According to r2SCAN molecular dynamics, the recoil ejection of AlCl from the surface of initially bare Al(100), then modified (added Cl: 6.3 per nm²) (kick along the outward normal to the group fragment of 1 Al and 1 Cl as a whole with ligands that it shared with its neighbours, which has 7 Al-Al and 1 Cl-Al bonds to the surface and whose Al lies 5.03 Å below the highest atom, 1.27 nm² cell at 0 K) (remark: this method missed its lab check on differences between elements' cohesive energies; the threshold for a recoil of one of its atoms alone could be quite different) has a threshold energy for recoil ejection of 4.81 eV and a recoil-threshold to frozen-atom-removal energy ratio of 1.17.